Calculated properties

According to r²SCAN+rVV10 with HSE06 band edges, a film of LiNbO₂(0001) on Ca₂Ge(100) has a valence band step from Ca₂Ge to LiNbO₂ of -1.58 eV and a conduction band step from Ca₂Ge to LiNbO₂ of 0.0835 eV.

At the r²SCAN+rVV10 level, rhombohedral MoS₂(0001) on top of CsO(010) shows an interface separation energy of 0.450 J/m^2, a d_min (film–substrate) of 3.28 Å and an interface dipole potential step ΔV of 2.45 eV.

According to r²SCAN+rVV10 with HSE06 band edges, Cmcm La3TaO7(001) on Immm LiC(011) has a valence band step from LiC to La₃TaO₇ of -0.0978 eV and a conduction band step from LiC to La₃TaO₇ of 0.187 eV.

At the r²SCAN+rVV10 with HSE06 band edges level, an In2Se3-tet/WSeS heterobilayer shows a conduction band step from WSeS to In₂Se₃-tet of 0.0228 eV.

At the DFT (r2SCAN) level, ordered AgIn₀.₅Ga₀.₅Te₂ in I4̄ shows a density ρ of 5.84 g/cm3, a decomposition energy (negative if stable) of 2 meV atom⁻¹ and an energy of cohesion of 2.86 eV per atom.

According to r²SCAN+rVV10, Nb(110)/monolayer WSe₂ has an unrelaxed W_sep of 1.39 J/m^2, an interlayer distance of 2.45 Å, a contact work function of 4.62 eV and a vacuum level with the sheet relative to that without it of -0.438 eV.

According to r²SCAN+rVV10 with HSE06 band edges, P-4m2 Si3Ge(210) [diamond structure (310)] on P63mc BeO(10-10) has a valence band step from BeO to Si₃Ge of 3.75 eV and a conduction band step from BeO to Si₃Ge of -5.02 eV.

According to DFT (r2SCAN), pyrochlore LHO has a calculated electronic band gap of 4.76 eV. In the lab, La2Hf2O7 (pyrochlore, Fd-3m) shows an optical gap of 5.55 eV (film, indirect, annealed at 950 C, transmittance Tauc plot).

At the r²SCAN+rVV10 level, trigonal La₂O₃(0001) on top of MgF₂(110) shows an interface separation energy of 0.969 J/m^2, a d_min (film–substrate) of 1.93 Å and an interface dipole potential step ΔV of -0.612 eV.

At the r²SCAN+rVV10 with HSE06 band edges level, a film of PbSe(111) on CsO(010) shows a valence band step from CsO to PbSe of 0.335 eV and a conduction band step from CsO to PbSe of -2.58 eV.

At the r²SCAN+rVV10 level, LaCd(100) on top of InN(101̄0) (remark: this method failed a lab check: work of separation) shows an interface separation energy of 2.69 J/m^2.

At the r²SCAN+rVV10 with HSE06 band edges level, a film of Ga₂AsP(100) [zincblende (110)] on SrTiO₃(110) shows a valence band step from SrTiO₃ to Ga₂AsP of 3.17 eV and a conduction band step from SrTiO₃ to Ga₂AsP of 1.60 eV.

According to r²SCAN+rVV10, RuB₂(001) on top of BaGeO₃(001) (remark: this method failed a lab check: work of separation) has an interface separation energy of 1.74 J/m^2.

At the DFT (r2SCAN) level, the (150) MnLaSi₂ surface in Cmcm shows a WF of 3.62 eV.

According to r²SCAN+rVV10, P63/mmc NbSe2(0001) on Fm-3m Co2MnSi(111) has a d_min (film–substrate) of 2.20 Å.

At the r²SCAN+rVV10 with HSE06 band edges level, a film of Ba₂HfS₄(001) on GaAs(100) shows a valence band step from GaAs to Ba₂HfS₄ of -2.05 eV and a conduction band step from GaAs to Ba₂HfS₄ of -1.73 eV.